Crystal; Symmetry; Theory; Remark; Formation energy [eV/atom]
Ba2 C1 I2 N2; #12; vdW-DF2; doubtful: it includes the strain energy of another functional's geometry; -1.53
Ni1 Se4 V2; #12; SevenNet-l3i5 (machine-learned potential); -; -0.60
ordered Zr0.5Ti0.5I2; #8; TM; doubtful: it includes the strain energy of another functional's geometry; -1.08
Au1 Ir1 Mg4 Rh1 Ru1; #10; PBEsol; -; -0.24
Ag1 Cu1 In2 Te4; #121; HSE06; -; -0.42
ordered Cd0.5Zn0.5SnAs2; #82; PBEsol; -; -0.11
Mg2 Mn1 Pd3; #164; PBEsol; not the ground state; -0.49
Cd3 Hg1 Mg2 O6; #1; MACE-MPA-0 (machine-learned potential); -; -1.55